Relaxed structures from a DFT study of Al on Ga's site near the interface of amorphous Al2O3 on amorphous InGa3Zn2O8

They can include metastable forms and reference structures, such as a clean host or a free molecule. Learned potentials proposed many of the starting structures, and made any amorphous part.

A periodic cell (Al53Ga29In10O158Zn20), relaxed in HSE06:
270
Lattice="11 0 0 0 11 0 0 0 25.3497" pbc="T T T"
Ga 8.362 3.962 0.203
O 7.856 9.361 0.23
O 0.274 9.91 0.284
In 2.517 3.906 0.394
Zn 7.526 0.297 0.687
Zn 3.56 0.712 0.673
O 5.615 7.207 0.728
Ga 5.536 5.24 0.92
Ga 9.58 9.089 0.93
Ga 3.438 7.343 0.957
O 3.682 5.477 1.103
O 8.947 5.513 1.138
O 5.78 3.19 1.177
In 10.978 6.201 1.229
O 1.513 7.726 1.167
O 8.972 2.887 1.58
O 0.342 1.007 1.726
O 2.959 2.33 1.687
Zn 10.927 2.893 1.663
O 3.28 10.165 1.769
Zn 1.448 9.692 1.888
O 9.002 10.544 2.144
O 6.309 0.373 2.205
O 0.724 4.504 2.364
O 9.908 7.818 2.352
Ga 6.084 2.124 2.598
O 6.019 5.52 2.748
O 3.94 7.843 2.721
Zn 8.332 6.462 2.761
Ga 10.324 0.378 3.134
O 7.265 8.036 3.077
Zn 8.682 3.755 3.234
Ga 5.633 7.308 3.23
Ga 2.859 2.043 3.474
Ga 3.873 9.925 3.467
In 7.326 10.034 3.487
O 0.422 9.86 3.626
O 7.329 2.489 3.917
O 4.695 2.579 3.85
Zn 4.825 4.616 3.909
O 0.996 6.762 3.911
Ga 10.754 8.101 3.987
Ga 1.289 4.857 4.085
O 2.896 0.391 4.182
O 10.083 1.841 4.272
O 8.748 5.295 4.294
Zn 2.863 7.148 4.269
O 5.452 9.785 4.39
O 1.787 2.984 4.591
O 3.143 5.222 4.647
O 3 8.927 5.008
O 8.692 10.685 4.95
O 5.173 7.224 5.085
Ga 8.395 1.552 5.167
Zn 1.646 10.335 5.175
Ga 5.572 2.506 5.529
O 6.001 4.306 5.617
O 10.144 8.071 5.696
Zn 10.812 2.928 5.846
O 0.608 4.753 5.855
Ga 4.651 8.837 5.935
O 6.722 1.177 6.037
In 7.921 5.016 6.215
O 8.839 2.907 6.449
Zn 4.943 5.911 6.415
In 2.536 3.887 6.499
O 4.15 2.458 6.723
Zn 10.884 6.398 6.663
In 9.277 9.635 6.747
O 0.786 10.268 6.855
O 4.632 10.428 6.971
O 7.266 9.238 7.32
Ga 6.4 10.834 7.26
O 1.069 2.512 7.45
O 9.285 5.787 7.48
O 3.754 5.092 7.701
O 6.444 6.077 7.662
O 1.389 7.116 7.686
O 4.343 8.051 7.748
Zn 1.602 0.66 7.886
O 9.145 0.37 7.989
Ga 0.992 8.815 8.05
Ga 4.576 1.928 8.42
In 8.192 2.236 8.429
O 6.261 1.16 8.611
Zn 3.053 6.699 8.71
O 10.22 9.021 8.703
Ga 4.003 9.761 8.652
In 6.339 7.843 8.838
O 3.317 0.716 8.893
Ga 5.563 4.835 8.915
O 7.243 4.011 8.999
Ga 0.472 2.767 9.222
Zn 8.941 5.184 9.246
O 2.243 9.47 9.201
O 9.758 3.278 9.513
O 4.596 3.291 9.645
O 0.483 0.909 9.711
O 5.558 9.662 9.698
Ga 9.846 10.928 9.712
O 1.695 3.995 9.847
O 4.925 6.281 9.906
O 7.92 7.461 10.166
Ga 9.658 8.034 10.215
Zn 6.52 0.251 10.423
O 8.382 1.008 10.417
O 10.234 6.306 10.376
Zn 2.374 0.132 10.558
Ga 3.174 3.341 10.807
O 2.379 6.9 10.771
In 0.865 5.404 11.2
O 10.07 9.643 11.167
O 2.483 1.817 11.552
In 9.125 2.615 11.611
Ga 4.31 6.373 11.689
O 3.213 9.828 11.683
Zn 7.775 6.267 11.813
O 5.56 0.858 11.979
O 3.528 4.658 12.038
Ga 2.302 8.31 12.024
O 10.977 3.489 12.06
O 8.071 4.37 12.097
O 5.971 6.966 12.28
O 10.232 0.977 12.65
Zn 4.756 10.193 12.638
Ga 1.006 1.658 12.667
Al 10.71 10.079 12.843
O 0.693 8.416 12.983
O 3.529 7.433 13.094
O 0.647 5.657 13.244
Ga 6.142 1.819 13.371
O 1.265 10.879 13.441
O 8.331 7.204 13.518
O 8.006 2.088 13.622
O 5.881 3.584 13.609
Ga 6.672 7.972 13.665
Al 7.711 4.03 13.812
Al 0.109 4.09 13.84
Zn 4.031 4.104 13.789
O 6.278 9.829 13.798
O 1.313 2.782 14.013
Al 0.658 7.1 14.205
O 9.63 10.083 14.268
O 9.454 4.157 14.505
Ga 9.32 0.973 14.588
O 7.245 5.347 14.945
Al 3.65 7.456 14.915
O 3.253 9.337 15.041
O 5.444 1.299 15.072
O 4.073 5.634 15.073
Al 1.819 10.441 15.072
O 5.651 7.513 15.165
Al 8.691 6.474 15.273
O 1.99 6.79 15.264
O 10.307 7.287 15.252
Al 6.367 10.781 15.335
O 3.208 3.378 15.523
Al 9.824 8.958 15.663
O 10.442 1.964 15.77
Al 1.415 2.49 15.78
O 0.73 4.287 15.788
Al 2.422 5.108 15.846
Al 5.696 5.713 15.77
O 7.967 0.328 15.88
O 2.186 0.905 15.956
O 8.185 8.212 15.988
O 0.501 9.648 16.03
Al 4.714 2.645 16.173
Al 9.788 3.665 16.321
O 5.649 9.743 16.522
O 5.702 4.056 16.604
Al 6.57 8.169 16.748
Al 3.956 9.366 16.703
O 8.975 5.267 16.814
O 8.103 2.89 16.865
O 3.907 7.641 16.932
O 6.567 6.362 17.247
Al 7.347 4.473 17.259
Al 7.972 1.238 17.436
O 4.275 1.831 17.629
O 2.523 5.282 17.586
O 2.799 10.171 17.627
O 1.531 2.56 17.717
Al 1.016 9.605 17.773
Al 2.637 0.981 17.896
Al 2.803 6.958 18.125
O 10.341 3.508 18.153
O 1.374 7.946 18.225
O 6.555 0.625 18.3
O 10.238 9.139 18.303
Al 1.192 4.331 18.378
O 9.37 0.858 18.459
Al 10.928 1.836 18.531
O 6.887 8.539 18.459
O 0.895 0.241 18.57
O 0.15 5.735 18.678
Al 7.277 6.821 18.922
O 7.558 4.759 19.029
Al 9.476 5.075 18.952
Al 10.741 7.463 18.999
O 9.008 6.856 19.122
Al 5.133 1.539 19.193
Al 6.407 10.066 19.367
Al 9.485 10.313 19.387
O 4.747 9.355 19.619
O 3.382 0.922 19.67
O 3.506 6.782 19.718
O 5.979 2.898 20.113
O 1.963 4.221 20.055
O 6.008 6.431 20.099
O 0.516 1.937 20.231
O 7.979 10.117 20.228
Al 1.031 0.183 20.469
Al 6.198 4.686 20.489
O 5.727 0.461 20.597
Al 4.947 7.829 20.596
O 2.115 9.743 20.595
O 9.811 4.686 20.683
O 0.193 7.52 20.717
Al 3.799 10.455 20.663
Al 2.996 5.497 20.793
O 10.452 10.434 20.817
Al 1.378 3.031 21.246
O 4.421 4.613 21.387
Al 6.605 1.802 21.455
Al 0.078 5.827 21.517
Al 1.751 8.152 21.526
O 6.279 8.596 21.585
O 3.633 8.185 21.85
O 1.844 6.253 21.883
Al 7.649 9.566 21.878
O 8.286 2.337 21.957
O 7.227 4.869 22.014
Al 8.901 4.185 22.131
O 1.073 0.442 22.268
O 2.757 2.455 22.254
O 0.49 3.993 22.383
O 3.963 10.915 22.475
Al 10.678 10.211 22.597
Al 4.199 3.398 22.65
O 9.146 9.07 22.71
O 7.149 0.102 22.827
O 5.675 2.441 22.833
O 9.853 6.034 22.788
Al 2.549 0.831 23.035
O 0.869 8.857 23.039
Al 8.486 1.355 23.445
Al 6.631 5.786 23.415
Al 4.275 7.936 23.447
O 5.062 6.415 23.452
Al 9.316 7.489 23.537
Al 5.428 10.816 23.507
O 9.997 0.487 23.877
O 9.299 3.759 23.921
O 7.638 7.127 24.012
Al 0.066 3.986 24.05
O 5.447 9.156 24.128
O 4.1 3.492 24.412
O 2.952 8.052 24.617
O 2.133 0.57 24.691
Al 5.748 2.581 24.754
O 6.694 4.609 24.812
Al 1.115 8.417 24.773
O 5.141 0.862 24.896
O 7.555 1.897 24.854
O 0.956 5.158 25.008
O 10.325 7.724 24.99
Al 6.639 8.202 25.043
O 0.546 2.615 25.063
Al 0.425 0.771 25.218

A periodic cell (Al53Ga29In10O158Zn20), relaxed in HSE06:
270
Lattice="11 0 0 0 11 0 0 0 25.3497" pbc="T T T"
Ga 8.367 3.943 0.214
O 7.86 9.361 0.218
O 0.272 9.902 0.27
In 2.527 3.898 0.392
Zn 7.529 0.305 0.694
Zn 3.584 0.685 0.668
O 5.606 7.192 0.7
Ga 5.537 5.239 0.939
Ga 9.577 9.084 0.919
Ga 3.438 7.334 0.972
O 3.68 5.466 1.111
O 8.94 5.496 1.139
O 5.783 3.187 1.189
In 10.971 6.193 1.23
O 1.509 7.717 1.168
O 8.976 2.864 1.59
Zn 10.926 2.885 1.649
O 0.333 0.997 1.728
O 2.962 2.309 1.667
O 3.272 10.128 1.742
Zn 1.431 9.69 1.882
O 8.972 10.542 2.137
O 6.276 0.357 2.189
O 0.727 4.489 2.34
O 9.869 7.801 2.322
Ga 6.04 2.102 2.609
O 3.923 7.819 2.742
O 5.98 5.518 2.776
Zn 8.296 6.415 2.765
Ga 10.28 0.39 3.124
O 7.24 8.004 3.096
Zn 8.679 3.674 3.273
Ga 5.604 7.294 3.311
Ga 2.818 2.027 3.451
Ga 3.84 9.888 3.452
In 7.28 10.01 3.468
O 0.365 9.845 3.585
O 4.646 2.549 3.85
O 7.274 2.45 3.934
Zn 4.765 4.586 3.901
O 0.936 6.74 3.892
Ga 10.697 8.09 3.961
O 2.858 0.366 4.136
Ga 1.25 4.829 4.073
O 9.995 1.836 4.279
O 8.683 5.24 4.302
Zn 2.794 7.143 4.282
O 5.41 9.754 4.379
O 1.752 2.964 4.569
O 3.091 5.218 4.656
O 2.946 8.923 5.005
O 8.609 10.674 4.952
O 5.125 7.216 5.138
Zn 1.588 10.342 5.113
Ga 8.294 1.518 5.207
Ga 5.468 2.46 5.556
O 5.893 4.265 5.616
O 10.019 8.03 5.636
O 0.511 4.702 5.815
Zn 10.688 2.912 5.864
Ga 4.601 8.845 5.954
O 6.628 1.16 6.107
In 7.795 4.975 6.204
Zn 4.792 5.866 6.416
O 8.743 2.852 6.498
In 2.427 3.867 6.511
Zn 10.734 6.34 6.582
O 4.036 2.449 6.731
In 9.107 9.581 6.711
O 0.571 10.297 6.699
O 4.53 10.436 6.975
O 7.087 9.18 7.232
O 0.949 2.477 7.446
Ga 6.296 10.82 7.37
O 9.173 5.724 7.463
O 1.303 7.071 7.484
O 3.605 5.094 7.729
O 6.296 6.011 7.656
Zn 1.487 0.604 7.769
O 4.211 8.042 7.766
Ga 0.843 8.761 7.792
O 8.858 0.26 8.097
Ga 4.433 1.925 8.44
In 8.039 2.212 8.492
O 10.106 8.874 8.502
Ga 3.856 9.78 8.647
O 6.115 1.167 8.692
Zn 2.855 6.699 8.699
In 6.165 7.828 8.773
O 3.144 0.734 8.872
Ga 5.443 4.835 8.948
O 2.038 9.521 8.912
O 7.118 3.989 9.059
Ga 0.367 2.738 9.218
Zn 8.771 5.13 9.234
O 9.649 3.222 9.534
O 4.48 3.303 9.645
O 5.464 9.702 9.622
O 0.256 0.871 9.7
Ga 9.595 10.934 9.806
O 1.6 3.95 9.851
Ga 9.485 7.925 9.94
O 4.851 6.3 9.966
O 7.766 7.333 9.973
Zn 1.936 0.05 10.361
O 10.039 6.242 10.377
Zn 6.287 0.246 10.561
O 8.215 1.015 10.566
O 2.073 6.91 10.624
Ga 3.08 3.35 10.832
O 9.783 9.482 11.036
In 0.708 5.395 11.187
O 2.961 9.79 11.351
O 2.452 1.745 11.513
In 9.156 2.605 11.675
Zn 7.853 6.322 11.747
Ga 4.448 6.366 11.77
Ga 2.172 8.268 11.893
O 3.58 4.661 12.041
O 5.321 1.009 12.076
O 10.976 3.555 12.054
O 8.187 4.454 12.137
O 6.086 6.918 12.414
Zn 3.683 0.128 12.543
O 10.31 1.082 12.797
Ga 1.089 1.53 12.798
Al 9.865 9.058 12.805
O 8.531 7.887 12.931
O 3.482 7.462 12.971
O 0.562 8.311 12.959
O 0.674 5.638 13.288
Ga 6.2 1.847 13.416
O 1.974 0.051 13.525
Ga 6.769 8.246 13.538
O 8.042 2.092 13.607
O 6.007 3.656 13.695
Al 0.145 4.056 13.818
Zn 4.132 4.132 13.776
Al 7.835 4.088 13.828
O 6.569 10.034 13.791
O 1.378 2.803 14.033
Al 0.71 7.055 14.259
O 9.721 9.994 14.309
Ga 9.459 0.929 14.541
O 9.541 4.02 14.584
O 7.514 5.61 14.787
Al 3.753 7.501 14.814
O 4.22 5.712 15.015
O 5.55 1.36 15.132
O 5.795 7.617 15.089
O 3.384 9.296 15.094
Al 2.026 10.476 15.165
O 2.101 6.813 15.259
O 10.332 7.279 15.296
Al 6.501 10.838 15.325
O 3.329 3.437 15.512
Al 5.897 5.798 15.622
Al 8.777 6.496 15.747
O 10.57 1.902 15.849
Al 1.507 2.518 15.811
Al 9.957 9.009 15.812
O 8.116 0.343 15.899
O 0.85 4.294 15.884
Al 2.551 5.136 15.853
O 2.329 0.964 16.045
O 0.657 9.679 16.032
O 8.302 8.241 16.072
Al 4.833 2.704 16.171
Al 9.872 3.562 16.365
O 5.864 4.137 16.486
O 5.763 9.804 16.52
Al 6.628 8.223 16.732
Al 4.098 9.351 16.736
O 8.169 2.864 16.939
O 9.056 5.178 16.925
O 4.11 7.638 17.004
O 6.774 6.386 17.157
Al 7.394 4.412 17.354
Al 8.07 1.202 17.461
O 2.654 5.306 17.596
O 2.926 10.191 17.619
O 4.397 1.945 17.66
O 1.634 2.577 17.765
Al 1.162 9.623 17.777
Al 2.763 1.025 17.909
Al 2.94 6.975 18.139
O 10.415 3.479 18.186
O 1.487 7.955 18.215
O 10.309 9.128 18.193
O 6.639 0.618 18.318
Al 1.278 4.345 18.33
O 9.465 0.829 18.48
Al 0.025 1.818 18.535
O 6.933 8.54 18.458
O 0.994 0.231 18.583
O 0.215 5.739 18.599
Al 9.56 5.067 18.948
Al 7.344 6.839 18.921
Al 10.842 7.452 18.96
O 7.601 4.782 19.072
O 9.086 6.866 19.071
Al 5.233 1.553 19.202
Al 6.473 10.066 19.382
Al 9.559 10.271 19.362
O 4.812 9.363 19.632
O 3.495 0.93 19.656
O 3.557 6.801 19.763
O 6.053 2.915 20.124
O 1.98 4.256 20.06
O 6.056 6.444 20.079
O 0.574 1.915 20.246
O 8.057 10.088 20.22
Al 1.08 0.168 20.477
Al 6.237 4.704 20.514
O 5.816 0.469 20.611
Al 5 7.839 20.618
O 2.185 9.75 20.587
O 9.872 4.707 20.674
O 0.275 7.504 20.68
Al 3.865 10.467 20.665
Al 3.034 5.504 20.811
O 10.527 10.365 20.793
Al 1.405 3.048 21.24
O 4.46 4.606 21.382
Al 6.664 1.823 21.471
Al 0.135 5.833 21.527
Al 1.813 8.158 21.527
O 6.341 8.601 21.584
O 1.894 6.259 21.916
O 3.682 8.211 21.866
Al 7.701 9.579 21.881
O 8.337 2.353 21.97
O 7.27 4.885 22.024
Al 8.955 4.221 22.139
O 2.778 2.456 22.246
O 1.106 0.416 22.273
O 0.511 3.996 22.388
O 4.006 10.939 22.469
Al 4.226 3.392 22.649
Al 10.718 10.193 22.594
O 9.187 9.065 22.712
O 7.196 0.105 22.839
O 5.71 2.452 22.836
O 9.872 6.04 22.763
Al 2.577 0.831 23.036
O 0.904 8.838 23.032
Al 6.651 5.777 23.431
O 5.084 6.409 23.416
Al 8.524 1.365 23.456
Al 9.329 7.482 23.537
Al 4.291 7.926 23.467
Al 5.466 10.817 23.507
O 10.028 0.486 23.867
O 9.322 3.779 23.934
O 7.657 7.119 24.021
Al 0.087 3.978 24.058
O 5.463 9.155 24.126
O 4.112 3.487 24.407
O 2.963 8.033 24.625
O 2.152 0.562 24.688
Al 5.766 2.591 24.759
O 6.695 4.595 24.821
Al 1.127 8.398 24.772
O 5.168 0.864 24.893
O 7.58 1.907 24.859
O 0.967 5.156 25.008
O 10.34 7.712 24.981
Al 6.648 8.195 25.044
O 0.562 2.603 25.06
Al 0.441 0.76 25.213

A periodic cell (Al53Ga29In10O158Zn20, charge -1, net moment 1 μB), relaxed in HSE06:
270
Lattice="11 0 0 0 11 0 0 0 25.3497" pbc="T T T"
Ga 8.364 3.982 0.197
O 7.86 9.365 0.206
O 0.273 9.909 0.269
In 2.511 3.909 0.407
Zn 7.554 0.308 0.698
Zn 3.557 0.706 0.676
O 5.593 7.206 0.677
Ga 5.53 5.244 0.92
Ga 9.579 9.089 0.919
Ga 3.448 7.354 0.952
O 3.677 5.483 1.095
O 8.954 5.531 1.113
O 5.774 3.197 1.17
In 10.992 6.203 1.237
O 1.519 7.732 1.154
O 8.974 2.897 1.56
O 0.337 0.993 1.726
O 2.959 2.322 1.681
Zn 10.925 2.879 1.669
O 3.28 10.145 1.749
Zn 1.438 9.704 1.887
O 8.999 10.552 2.118
O 6.305 0.377 2.193
O 0.75 4.49 2.337
O 9.906 7.823 2.336
Ga 6.08 2.128 2.594
O 6.017 5.536 2.74
Zn 8.327 6.461 2.745
O 3.951 7.839 2.72
O 7.26 8.046 3.039
Ga 10.307 0.373 3.148
Zn 8.714 3.736 3.243
Ga 5.638 7.316 3.268
Ga 2.862 2.039 3.473
Ga 3.87 9.909 3.454
In 7.323 10.042 3.485
O 0.418 9.857 3.621
O 4.693 2.579 3.844
O 7.331 2.499 3.898
Zn 4.83 4.619 3.91
O 0.987 6.753 3.86
Ga 10.748 8.095 3.98
Ga 1.293 4.847 4.072
O 2.895 0.377 4.16
O 10.071 1.885 4.235
O 8.755 5.303 4.271
Zn 2.846 7.145 4.256
O 5.449 9.764 4.377
O 1.787 2.982 4.582
O 3.14 5.229 4.629
O 8.733 10.701 4.908
O 3 8.915 5.002
O 5.194 7.22 5.106
Ga 8.391 1.563 5.155
Zn 1.648 10.33 5.175
Ga 5.564 2.504 5.531
O 5.999 4.306 5.605
O 10.144 8.064 5.688
Zn 10.804 2.935 5.848
O 0.604 4.761 5.838
Ga 4.647 8.833 5.941
O 6.713 1.154 5.993
In 7.93 5.027 6.197
O 8.826 2.917 6.438
Zn 4.952 5.897 6.43
In 2.53 3.892 6.502
O 4.141 2.453 6.72
Zn 10.887 6.4 6.668
In 9.29 9.647 6.739
O 0.793 10.261 6.858
O 4.631 10.426 6.969
Ga 6.403 10.837 7.249
O 7.272 9.239 7.306
O 1.06 2.516 7.443
O 9.288 5.785 7.482
O 3.753 5.09 7.706
O 6.456 6.065 7.673
O 1.387 7.112 7.7
O 4.347 8.051 7.751
Zn 1.607 0.667 7.874
O 9.155 0.384 7.981
Ga 0.995 8.814 8.067
Ga 4.574 1.931 8.42
In 8.198 2.249 8.429
O 6.266 1.166 8.595
Zn 3.061 6.697 8.708
O 10.22 9.03 8.719
Ga 4.005 9.764 8.657
In 6.351 7.848 8.833
O 3.318 0.713 8.897
Ga 5.578 4.833 8.939
O 7.254 4.014 9.065
Ga 0.475 2.766 9.219
Zn 8.942 5.188 9.25
O 2.25 9.459 9.22
O 9.766 3.284 9.522
O 0.492 0.909 9.722
O 4.599 3.287 9.655
O 5.557 9.662 9.712
Ga 9.853 10.924 9.705
O 1.697 3.992 9.856
O 4.922 6.285 9.911
O 7.915 7.479 10.19
Ga 9.658 8.042 10.232
Zn 6.535 0.252 10.408
O 8.39 1.004 10.421
O 10.225 6.309 10.399
Zn 2.357 0.132 10.555
Ga 3.175 3.335 10.813
O 2.387 6.902 10.791
In 0.865 5.406 11.199
O 10.081 9.649 11.187
O 2.488 1.814 11.573
In 9.117 2.623 11.601
Ga 4.297 6.375 11.688
O 3.204 9.841 11.703
Zn 7.774 6.261 11.808
O 5.578 0.867 11.976
O 3.525 4.656 12.046
Ga 2.302 8.318 12.033
O 10.972 3.485 12.072
O 8.072 4.371 12.127
O 5.964 6.945 12.296
Zn 4.779 10.197 12.601
O 10.219 0.985 12.684
Ga 1 1.663 12.671
Al 10.711 10.08 12.855
O 0.699 8.42 13.009
O 3.527 7.437 13.108
O 0.653 5.654 13.256
Ga 6.143 1.824 13.375
O 8.322 7.187 13.539
O 1.259 10.885 13.457
O 8.001 2.096 13.649
O 5.878 3.585 13.64
Ga 6.665 7.963 13.665
Al 7.713 4.024 13.833
Al 0.104 4.09 13.838
Zn 4.027 4.106 13.791
O 6.279 9.821 13.798
O 1.303 2.782 14.027
Al 0.663 7.096 14.216
O 9.629 10.075 14.28
O 9.46 4.165 14.527
Ga 9.326 0.974 14.586
Al 3.648 7.456 14.923
O 7.251 5.33 14.985
O 5.442 1.294 15.077
O 4.072 5.633 15.084
O 3.249 9.332 15.059
Al 1.819 10.438 15.077
O 5.654 7.508 15.176
Al 8.694 6.471 15.282
O 1.99 6.786 15.282
O 10.311 7.281 15.264
Al 6.367 10.776 15.331
O 3.207 3.375 15.529
Al 9.827 8.953 15.671
O 10.443 1.961 15.789
Al 1.412 2.487 15.788
O 0.734 4.284 15.816
Al 5.691 5.711 15.783
O 7.966 0.325 15.883
Al 2.424 5.103 15.855
O 2.184 0.902 15.967
O 8.191 8.206 16.005
O 0.503 9.646 16.04
Al 4.715 2.642 16.173
Al 9.793 3.663 16.331
O 5.652 9.741 16.524
O 5.693 4.055 16.623
Al 3.959 9.365 16.713
O 8.983 5.265 16.84
Al 6.572 8.168 16.754
O 8.102 2.89 16.871
O 3.912 7.64 16.945
Al 7.346 4.474 17.258
O 6.564 6.362 17.259
Al 7.97 1.235 17.435
O 4.276 1.826 17.63
O 2.53 5.279 17.596
O 2.8 10.17 17.637
O 1.534 2.556 17.726
Al 1.019 9.604 17.778
Al 2.638 0.979 17.898
Al 2.803 6.957 18.128
O 10.343 3.505 18.161
O 1.375 7.945 18.231
O 6.555 0.621 18.303
O 10.239 9.137 18.308
Al 1.186 4.331 18.372
O 9.37 0.858 18.458
Al 10.929 1.834 18.53
O 6.886 8.537 18.466
O 0.893 0.239 18.573
O 0.148 5.738 18.669
Al 9.473 5.078 18.943
Al 7.275 6.819 18.929
O 7.554 4.758 19.032
Al 10.739 7.463 19
O 9.005 6.858 19.131
Al 5.134 1.534 19.192
Al 6.405 10.061 19.377
Al 9.487 10.316 19.386
O 4.739 9.354 19.61
O 3.38 0.921 19.673
O 3.503 6.783 19.723
O 5.982 2.891 20.11
O 1.952 4.225 20.055
O 6.003 6.427 20.1
O 0.512 1.936 20.232
O 7.982 10.127 20.226
Al 1.03 0.184 20.47
Al 6.197 4.68 20.485
O 5.723 0.456 20.596
Al 4.944 7.829 20.592
O 2.108 9.742 20.588
O 9.813 4.685 20.675
O 0.195 7.515 20.716
Al 3.794 10.449 20.662
Al 2.994 5.494 20.792
O 10.453 10.435 20.818
Al 1.373 3.031 21.246
O 4.416 4.6 21.372
Al 6.606 1.797 21.456
Al 0.079 5.823 21.517
Al 1.75 8.154 21.525
O 6.285 8.607 21.555
O 3.633 8.203 21.843
O 1.847 6.254 21.885
Al 7.652 9.573 21.875
O 8.285 2.338 21.95
O 7.226 4.867 22.007
Al 8.901 4.189 22.126
O 1.074 0.443 22.267
O 2.752 2.457 22.252
O 0.487 3.996 22.382
O 3.96 10.92 22.469
Al 4.195 3.399 22.65
Al 10.678 10.213 22.598
O 9.146 9.07 22.705
O 7.146 0.109 22.816
O 5.671 2.442 22.827
O 9.843 6.034 22.776
Al 2.547 0.835 23.037
O 0.87 8.858 23.032
Al 8.487 1.366 23.444
Al 6.627 5.788 23.406
O 5.057 6.414 23.393
Al 4.274 7.937 23.438
Al 9.313 7.489 23.534
Al 5.425 10.824 23.502
O 9.993 0.489 23.869
O 9.297 3.755 23.912
O 7.632 7.132 23.996
Al 0.064 3.98 24.052
O 5.452 9.159 24.105
O 4.095 3.498 24.408
O 2.953 8.051 24.604
O 2.131 0.569 24.688
O 7.546 1.895 24.847
Al 5.742 2.583 24.753
O 6.691 4.616 24.804
Al 1.117 8.417 24.768
O 5.127 0.868 24.885
O 0.953 5.158 24.999
O 10.329 7.724 24.977
Al 6.64 8.21 25.031
O 0.541 2.608 25.058
Al 0.424 0.768 25.221
